DFT results

| formula | system | method | off-centre shift of bromine relative to the lattice site [angstrom] |
|---|---|---|---|
| β-silicon carbide | Br atom occupying a C lattice site, charge state +3 | r²SCAN | 0.00 |